DFT results

1. rhombohedral SrCu2Ge (#166), at the lattice parameters of SrCu2Sn: PBEsol theoretical band gap 0.00 eV
2. rhombohedral Au2In3Sn (#160): TPSS theoretical band gap 0.00 eV
3. monoclinic Li2HgSiS2Se2 (#5): B3LYP+SOC theoretical band gap 2.59 eV
4. tetragonal BaCa2Al (#123), at the lattice parameters of BaCa2Mg: HSE06 theoretical band gap 0.00 eV
5. trigonal BaBi2O6 (#162): GW (G0W0 from HSE06) theoretical band gap 3.66 eV; vs experimental value: optical gap = 1.93 eV (diffuse reflectance)
6. trigonal BiTeF (#156), uniaxial strain ∥ [11-20]: +1.6%, transverse dimensions constant: r2SCAN0 (remark: doubtful: a control may not isolate what it is meant to, or may not be quite as described) theoretical band gap 2.36 eV
7. rhombohedral ordered Mg0.6Zn0.4O (#166): HSE06 theoretical band gap 4.71 eV
8. trigonal YScPd2Ga2 (#164): HSE06 theoretical band gap 0.00 eV
9. rhombohedral Pb3ZnSe2Te2 (#160): HSE06 theoretical band gap 1.02 eV
10. tetragonal Rb2KTeH (#123): HSE06 theoretical band gap 3.26 eV
11. SiGe (P-3m1), +1.5% biaxial strain in the (0001) plane, other dimensions held: M05 theoretical band gap 1.48 eV; vs experimental value: Si0.5Ge0.5 (alloy, amorphous): optical gap = 1.43 eV (film, hydrogenated a-Si,Ge:H, about 50 at.% Ge, magnetron sputtered, Tauc plot)
12. trigonal Mg2CoO3 (#164): LDA theoretical band gap 0.00 eV
13. trigonal ordered Zn0.5Hg0.5S0.25Se0.75 (#156): HISS+SOC theoretical band gap 1.08 eV
14. trigonal Sn3Ge8Pb (#156), under biaxial strain of -0.75% in the (11-20) plane: sX-LDA theoretical band gap 0.00 eV
15. monoclinic ZnSn2C3N6 (#12), P = 16 GPa: HSE06 theoretical band gap 0.62 eV
16. trigonal Ga3PAs2 (#156), +0.5% [0001] uniaxial strain: RS-DDH theoretical band gap 1.34 eV
17. orthorhombic AgCuAu2 (#25): HSE06 theoretical band gap 0.00 eV
18. monoclinic ordered Rb3AuI0.5Br1.5 (#5), at the lattice parameters of Cs6Au2IBr3: r2SCAN theoretical band gap 3.58 eV
19. Al2BiSbTe4 (P2/m), at 2 GPa: PBEsol theoretical band gap 0.00 eV
20. rhombohedral InAlO3 (#160): HSE06 theoretical band gap 3.91 eV
21. orthorhombic K2TiRuO6 (#38): revTPSS theoretical band gap 0.00 eV
22. NbW2S4Te2 (Cm), at 1.5 GPa: HISS theoretical band gap 0.00 eV
23. hexagonal BN, [11-20], [0001] shear strain component = +3.6%: QSGW (remark: doubtful: the step to a band edge, which was taken from another method's bands, may not hold here) theoretical band gap 6.82 eV; vs experimental value: unstrained BN (hexagonal, P63/mmc): band gap = 5.96 eV (indirect)
24. gamma-CuTi-type TiAg, +0.8% [110] uniaxial strain: HSE06 theoretical band gap 0.00 eV